Simulation summary

Crystal & Space group & Method & B$_0$ [GPa] \\
\hline
MgMnO$_2$ & No. 141 & r²SCAN+U & 163 \\
MgTa$_2$C & No. 164 & r2SCAN meta-GGA & 143 \\
scandium(III) sulfide (Sc$_2$S$_3$) & No. 11 & r²SCAN+rVV10 & 68 \\
InHf2GeTe2 & P-4m2 & r²SCAN+rVV10 & 101 \\